Simulation summary

At the rev-vdW-DF2 level, the band of the antisymmetric Si-C stretch of CH3 bonded to Si (mixed with the rock of CH3 bonded to Si; skeletal bend at Si bonded to two C, N and O; one mode per cell) at the reacting site after the step O-H* + SiMe3(NEt2) → O-SiMe2(NEt2)* + CH4 on amorphous SiO₂ with 4.1 OH/nm² (cell area 1.5 nm²) (remark: one small patch, and a learned potential made the glass; the product may have lower forms) shows a mean length of the bonds involved in the stretch of 1.866 Å.